First-principles data

Rb2Sc2SnS6 in C2/m
functional: r²SCAN+rVV10
Rb-site V_zz: -7.37 ×10²¹ V/m²
asymmetry parameter η of the Rb EFG tensor: 0.04
size of the Rb NMR quadrupolar coupling C_Q: 23.8 MHz
highest Rb NQR frequency: 11.9 MHz
Sc-site V_zz: 0.49 ×10²¹ V/m²
asymmetry parameter η of the Sc EFG tensor: 0.10

LaRhGa2 in Cmmm
functional: r2SCAN meta-GGA
K_0: 96 GPa